Computed values

Crystal & System & Method & Remark & Result \\
\hline
Y-doped polar orthorhombic HfO2 (Pca2₁) with Y on 6.25% of cation sites, compensating vacancies on 1.56% of O sites, and the dopants filling adjacent cation planes normal to b in turn & no applied stress, Hf30Y2O63 model cell, single-domain crystal, axis convention: 1 the longest axis, 3 parallel to P on the fluorite-referenced branch & r2SCAN+rVV10 & not checked against measurements & piezoelectric coefficient e33 -1.53 C/m2; piezoelectric coefficient e31 -1.52 C/m2; piezoelectric coefficient e32 -1.52 C/m2; piezoelectric coefficient e15 -0.22 C/m2; piezoelectric coefficient e24 0.59 C/m2 \\
Na-Al co-doped wurtzite ZnO with 25% Na and 25% Al on the cation sites & single-domain, fully relaxed Zn24Na12Al12O48 supercell, one special quasi-random structure & r2SCAN+rVV10 & not checked against measurements & piezoelectric coefficient e33 1.33 C/m2; piezoelectric coefficient e31 -0.48 C/m2; piezoelectric coefficient e15 -0.42 C/m2; piezoelectric stress constant e31,f of a clamped thin film -1.20 C/m2 \\
ferroelectric orthorhombic (Pca2_1) Hf0.5Zr0.5O2 with 3.12% uncompensated oxygen vacancies (per O site) & single-domain (001) epitaxial film at -2% in-plane biaxial strain, single Hf16Zr16O62 SQS, 1 ∥ long axis, 3 ∥ polarization defined relative to the fluorite phase & r2SCAN+rVV10 & not checked against measurements & piezoelectric coefficient e33 -1.28 C/m2; piezoelectric coefficient e31 -0.85 C/m2; piezoelectric coefficient e32 -1.67 C/m2; piezoelectric coefficient e15 -0.05 C/m2; piezoelectric coefficient e24 0.81 C/m2 \\
polar orthorhombic (Pca21) ZrO2 with Nd on 6.25% of the cation sites and compensating vacancies on 1.56% of the O sites & single-domain (111) epitaxial film at -2% in-plane biaxial strain, single Zr30Nd2O63 SQS, 1 ∥ long axis, 3 ∥ polarization defined relative to the fluorite phase & r2SCAN+rVV10 & not checked against measurements; functionals disagree widely & piezoelectric coefficient e33 -1.89 C/m2 \\
La-doped polar orthorhombic HfO2 (Pca2₁) with La on 12.5% of cation sites, compensating vacancies on 3.12% of O sites, and the dopants filling adjacent cation planes normal to b in turn & no applied stress, Hf28La4O62 model cell, single-domain crystal, axis convention: 1 the longest axis, 3 parallel to P on the fluorite-referenced branch & DFT-r2SCAN & not checked against measurements & piezoelectric coefficient e33 -1.46 C/m2; piezoelectric coefficient e31 -1.80 C/m2; piezoelectric coefficient e32 -1.59 C/m2; piezoelectric coefficient e15 -0.33 C/m2; piezoelectric coefficient e24 0.39 C/m2 \\
wurtzite GaN with Be on 8.33% of the cation sites and Hf on 8.33% of the cation sites & stress-free, one quasi-random Ga40Be4Hf4N48 cell, single domain & DFT-HSE06 & not checked against measurements & piezoelectric coefficient e33 0.97 C/m2; piezoelectric coefficient e31 -0.41 C/m2; piezoelectric coefficient e15 -0.25 C/m2; piezoelectric stress constant e31,f of a clamped thin film -0.71 C/m2 \\
polar orthorhombic (Pca21) Hf0.5Zr0.5O2 with Al on 6.25% of the cation sites and F on 3.12% of the anion sites & stress-free, one quasi-random Hf15Zr15Al2O62F2 cell, single domain, axis 1 the long one and 3 along the polarization as counted from fluorite & DFT (LDA) & not checked against measurements & piezoelectric coefficient e33 -1.58 C/m2; piezoelectric coefficient e31 -1.63 C/m2; piezoelectric coefficient e32 -1.63 C/m2; piezoelectric coefficient e15 -0.28 C/m2; piezoelectric coefficient e24 0.68 C/m2 \\
polar orthorhombic (Pca21) Hf0.5Zr0.5O2 with La on 3.12% of the cation sites and H on 1.56% of the anion sites & stress-free, one quasi-random Zr16Hf15LaO63H cell, single domain, axis 1 the long one and 3 along the polarization as counted from fluorite & DFT-HSE06 & not checked against measurements & piezoelectric coefficient e33 -1.35 C/m2; piezoelectric coefficient e31 -1.95 C/m2; piezoelectric coefficient e32 -1.56 C/m2; piezoelectric coefficient e15 -0.33 C/m2; piezoelectric coefficient e24 0.54 C/m2 \\
ZrO2 (polar orthorhombic, No. 29) doped with Sr and Ta on 6.25% and 12.5% of the cation sites respectively & at zero stress, single quasirandom Zr26Ta4Sr2O64 supercell without domain walls, tensor axes: 1 long axis, 3 along P (P = 0 in fluorite) & DFT (LDA) & not checked against measurements & piezoelectric coefficient e33 -1.37 C/m2; piezoelectric coefficient e31 -1.28 C/m2; piezoelectric coefficient e32 -1.88 C/m2; piezoelectric coefficient e15 -0.03 C/m2; piezoelectric coefficient e24 1.03 C/m2 \\
HfO2 (polar orthorhombic, No. 29) doped with La and V on 3.12% and 3.12% of the cation sites respectively & at zero stress, single quasirandom Hf30LaVO64 supercell without domain walls, tensor axes: 1 long axis, 3 along P (P = 0 in fluorite) & DFT-PBEsol & not checked against measurements & piezoelectric coefficient e33 -1.73 C/m2; piezoelectric coefficient e31 -2.66 C/m2; piezoelectric coefficient e32 -1.81 C/m2; piezoelectric coefficient e15 -0.42 C/m2; piezoelectric coefficient e24 0.67 C/m2 \\
polar orthorhombic (Pca21) HfO2 with La on 6.25% of the cation sites and compensating vacancies on 1.56% of the O sites & single-domain (111) epitaxial film at +3% in-plane biaxial strain, single Hf30La2O63 SQS, 1 ∥ long axis, 3 ∥ polarization defined relative to the fluorite phase & r2SCAN+rVV10 & not checked against measurements & piezoelectric coefficient e33 -2.44 C/m2; piezoelectric coefficient e31 -4.88 C/m2; piezoelectric coefficient e32 -3.13 C/m2; piezoelectric coefficient e15 -0.71 C/m2; piezoelectric coefficient e24 0.58 C/m2 \\
polar orthorhombic ZrO2 (space group Pca2_1) with 3.12% of the cations replaced by Y and 1.56% of the anions replaced by H & at zero stress, single quasirandom Zr31YO63H supercell without domain walls, tensor axes: 1 long axis, 3 along P (P = 0 in fluorite) & DFT-HSE06 & not checked against measurements & piezoelectric coefficient e33 -1.33 C/m2; piezoelectric coefficient e31 -1.88 C/m2; piezoelectric coefficient e32 -1.74 C/m2; piezoelectric coefficient e15 -0.30 C/m2; piezoelectric coefficient e24 0.62 C/m2 \\
polar orthorhombic (Pca21) Hf0.5Zr0.5O2 with Mg on 6.25% of the cation sites and Nb on 12.5% of the cation sites & stress-free, one quasi-random Hf13Zr13Nb4Mg2O64 cell, single domain, axis 1 the long one and 3 along the polarization as counted from fluorite & DFT-r2SCAN & not checked against measurements & piezoelectric coefficient e33 -1.52 C/m2; piezoelectric coefficient e31 -2.73 C/m2; piezoelectric coefficient e32 -1.91 C/m2; piezoelectric coefficient e15 -0.38 C/m2; piezoelectric coefficient e24 0.70 C/m2 \\
polar orthorhombic Hf0.5Zr0.5O2 (space group Pca2_1) with 6.25% of the cations replaced by Y and 3.12% of the anions replaced by H & at zero stress, single quasirandom Hf15Zr15Y2O62H2 supercell without domain walls, tensor axes: 1 long axis, 3 along P (P = 0 in fluorite) & r2SCAN+rVV10 & not checked against measurements & piezoelectric coefficient e33 -1.44 C/m2; piezoelectric coefficient e31 -1.40 C/m2; piezoelectric coefficient e32 -1.59 C/m2; piezoelectric coefficient e15 -0.18 C/m2; piezoelectric coefficient e24 0.64 C/m2 \\
HfO2 (polar orthorhombic, No. 29) doped with Al and Mo on 12.5% and 6.25% of the cation sites respectively & at zero stress, single quasirandom Hf26Al4Mo2O64 supercell without domain walls, tensor axes: 1 long axis, 3 along P (P = 0 in fluorite) & r2SCAN+rVV10 & not checked against measurements & piezoelectric coefficient e33 -1.93 C/m2; piezoelectric coefficient e31 -3.03 C/m2; piezoelectric coefficient e32 -1.95 C/m2; piezoelectric coefficient e15 -0.61 C/m2; piezoelectric coefficient e24 0.54 C/m2 \\
Hf0.5Zr0.5O2 (polar orthorhombic, No. 29) doped with Ba and W on 6.25% and 6.25% of the cation sites respectively & at zero stress, single quasirandom Hf14Zr14Ba2W2O64 supercell without domain walls, tensor axes: 1 long axis, 3 along P (P = 0 in fluorite) & DFT (LDA) & not checked against measurements & piezoelectric coefficient e33 -1.96 C/m2; piezoelectric coefficient e31 -1.79 C/m2; piezoelectric coefficient e32 -1.44 C/m2; piezoelectric coefficient e15 -0.18 C/m2; piezoelectric coefficient e24 0.85 C/m2 \\
Pca21-phase ZrO2 with magnesium on 3.12% of its cation sites, 1.56% of its O sites vacant to compensate and a further 1.56% vacant without compensation & at zero stress, single quasirandom Zr31MgO62 supercell without domain walls, tensor axes: 1 long axis, 3 along P (P = 0 in fluorite) & DFT (LDA) & not checked against measurements & piezoelectric coefficient e33 -1.83 C/m2; piezoelectric coefficient e31 -0.81 C/m2; piezoelectric coefficient e32 -1.54 C/m2; piezoelectric coefficient e15 -0.11 C/m2; piezoelectric coefficient e24 0.83 C/m2 \\
polar orthorhombic (Pca21) Hf0.5Zr0.5O2 with Al on 3.12% of the cation sites, Gd on 3.12% of the cation sites and compensating vacancies on 1.56% of the O sites & stress-free, one quasi-random Hf15Zr15AlGdO63 cell, single domain, axis 1 the long one and 3 along the polarization as counted from fluorite & DFT-PBEsol & not checked against measurements & piezoelectric coefficient e33 -1.45 C/m2; piezoelectric coefficient e31 -1.57 C/m2; piezoelectric coefficient e32 -1.52 C/m2; piezoelectric coefficient e15 -0.19 C/m2; piezoelectric coefficient e24 0.81 C/m2 \\
ZrO2 (polar orthorhombic, No. 29) doped with Sr and Nb on 6.25% and 12.5% of the cation sites respectively & at zero stress, single quasirandom Zr26Nb4Sr2O64 supercell without domain walls, tensor axes: 1 long axis, 3 along P (P = 0 in fluorite) & DFT-HSE06 & not checked against measurements & piezoelectric coefficient e33 -1.62 C/m2; piezoelectric coefficient e31 -3.45 C/m2; piezoelectric coefficient e32 -2.61 C/m2; piezoelectric coefficient e15 -0.35 C/m2; piezoelectric coefficient e24 0.88 C/m2 \\